Task: estimate the r2SCAN meta-GGA result for SnO2:V (P42/mnm, 4.17% of the Sn sublattice, [V] = 1.1×10²¹ cm⁻³) (periodic array of neutral dopants, at the undoped r2SCAN lattice, no spin-orbit coupling) (remark: not checked against measurements).
Answer: centroid of the third-lowest spin-majority V d resonance in the CB relative to E_VBM 4.87 eV, bottom of the third-lowest majority-spin V d level in the conduction band (above the valence band edge) 4.49 eV, top of the third-lowest majority-spin V d level in the conduction band (above the valence band edge) 5.31 eV, third-lowest majority-spin V-d level occupancy in the conduction band 0.0 % and share on V of the third-lowest majority-spin V d level in the conduction band 47 %